First-principles data

Ce2Te3 (Pnma), (100) surface
functional: DFT (r2SCAN)
surface energy: 0.5 J/m²

Ta2Be17(10-10) surface (R-3m, No. 166)
functional: DFT (r2SCAN)
surface energy: 2.8 J/m²

CaTh2As3 (Immm), (010) surface
functional: r2SCAN+rVV10
surface energy: 0.9 J/m²

Ba17SrCr12S36(201) surface (C2, No. 5)
functional: DFT (r2SCAN)
remark: may be polar
surface energy: 0.7 J/m²

Ni13Zn3 (Amm2), (122) surface
functional: DFT (r2SCAN)
surface energy: 2.0 J/m²

beta-Mn-type W3Al2C(110) surface
functional: DFT (r2SCAN)
surface energy: 2.2 J/m²

perovskite calcium zirconium sulfide(121) surface (Pnma, No. 62)
functional: DFT (r2SCAN)
surface energy: 0.7 J/m²

Ti6Co7Ga16 (I4/mmm), (110) surface
functional: DFT (r2SCAN)
surface energy: 1.6 J/m²

RuIr8As23(100) surface (Pm, No. 6)
functional: DFT (r2SCAN)
remark: may be polar
surface energy: 1.2 J/m²

Ag2GaBS4(101) surface (I-4, No. 82)
functional: DFT (r2SCAN)
surface energy: 0.4 J/m²

TaBe(010) surface (Cmcm, No. 63)
functional: DFT (PBEsol)
surface energy: 2.9 J/m²

ordered Hg0.2Cd0.8Te(001) surface (I-4m2, No. 119)
functional: r2SCAN+rVV10
remark: may be polar
surface energy: 1.1 J/m²

CeIrSi(100) surface (P213, No. 198)
functional: DFT (r2SCAN)
surface energy: 1.5 J/m²

CO2 (Pa-3), (211) surface
functional: r2SCAN+rVV10
surface energy: 0.1 J/m²

Ag2MgSnS4(032) surface (Pc, No. 7)
functional: r2SCAN+rVV10
surface energy: 0.6 J/m²

Hf3CuGa3(112) surface (Cmcm, No. 63)
functional: DFT (r2SCAN)
surface energy: 1.8 J/m²

Sn5W8O22(10-12) surface (P63/m, No. 176)
functional: DFT (r2SCAN)
surface energy: 0.7 J/m²

CaBe2Ge2-type SrPd2Sb2(104) surface
functional: r2SCAN+rVV10
surface energy: 1.0 J/m²

IrPt2(01-11) surface (P-3m1, No. 164)
functional: DFT (r2SCAN)
surface energy: 1.8 J/m²

In2SbSe(210) surface (P4/mmm, No. 123)
functional: RPBE
surface energy: 0.2 J/m²

Ag4Cu4Al8OTe15 (P1), (2-10) surface
functional: DFT (r2SCAN)
surface energy: 0.3 J/m²

Mg2ZnSe2S (Cmc21), (010) surface
functional: r2SCAN+rVV10
surface energy: 0.6 J/m²

BaBi2O6(0001) surface (P-31m, No. 162)
functional: DFT (r2SCAN)
surface energy: 0.7 J/m²

CaCoOTe(10-11) surface (P63mc, No. 186)
functional: r2SCAN+U
remark: may be polar
surface energy: 0.6 J/m²

Ba3Zn2Ga(010) surface (C2/c, No. 15)
functional: DFT (PBEsol)
surface energy: 0.4 J/m²

Y2Ag2InSn (P3m1), (01-12) surface
functional: r2SCAN+rVV10
surface energy: 1.2 J/m²

bismuth tellurium bromide(10-13) surface (P3m1, No. 156)
functional: r2SCAN+rVV10
surface energy: 0.3 J/m²

BaTaSe3(21-30) surface (P63/mmc, No. 194)
functional: r2SCAN+rVV10
remark: perhaps lowered by a distortion
surface energy: 0.5 J/m²

Ba17PbCr12S36(201) surface (C2, No. 5)
functional: DFT (r2SCAN)
remark: may be polar
surface energy: 0.7 J/m²

Hf3GeO8(111) surface (I-42m, No. 121)
functional: DFT (r2SCAN)
surface energy: 1.6 J/m²

Ba6Pd2Ag(0001) surface (P-31m, No. 162)
functional: DFT (r2SCAN)
surface energy: 0.3 J/m²

HfRe2(10-12) surface (P63/mmc, No. 194)
functional: DFT (r2SCAN)
surface energy: 3.1 J/m²